| compound | symmetry | case | method | volume [A^3/atom] |
|---|---|---|---|---|
| AgPtPd₂ | P4/mmm | - | GGA-PBEsol | 15.1 |
| Pt₄Cu | I4/m | - | GGA-PBEsol | 14.4 |
| AlBN₂ | R3m | -0.75% uniaxial strain along [0001] | GGA-PBEsol | 8.1 |
| Zn₄RhNi | I4/mmm | - | PET-OMat-S (machine-learned potential) | 16.3 |
| Pb₄SSe₂Te | P4̄m2 | - | GGA-PBEsol | 39.6 |
| ScNi₂P₂ | I4/mmm | - | r²SCAN | 12.9 |
| anti-CdI2-type Ti2O | P-3m1 | +1% uniaxial strain along [1-100] | SevenNet-l3i5 (machine-learned potential) | 12.4 |
| CaCrMnP₂ | I4̄m2 | +1.5% biaxial strain in the (100) plane | PET-OMat-S (machine-learned potential) | 16.1 |